Simulation summary

Crystal & Space group & Case & Method & Remark & Result \\
\hline
CaMo2O4 & Imma & V substituting for Mo, 1 in 8 & rev-vdW-DF2 & doubtful: it includes the strain energy of another functional's geometry & substitutional energy -1.5 eV \\
TaTi3Si2Ge2 & Pmm2 & Zr substituting for Ta, 1 in 4 & r²SCAN & - & length of lattice vector a 3.659 Å; cell length b 4.568 Å; lattice parameter c 7.497 Å; ⟨d⟩ from the doped site to its 12 NNs 2.904 Å; lattice volume change on a per-atom basis 1.214 % \\